Computed values

Formula  Symmetry  Case  Functional  Theoretical band gap [eV]
ZrWSe2Te2  No. 156  at the lattice parameters of WMoSe2Te2  HSE06  0.0
ordered Ge0.2Si0.8C  No. 160  -  GFN1-xTB (tight binding)  2.0
Sc3BSn  No. 221  uniaxial strain ∥ [111]: -1%  HSE06  0.0
WSe3  No. 130  -  HSE06@PBE  0.9
TiY3O6  No. 189  +1% (0001) biaxial strain  PBEsol  0.0
GeTiO3  No. 221  -  HSE06  3.2
NiPdSi2  No. 11  -  PBE  0.0
Ni4PtSi3  R3  -  PBEsol  0.0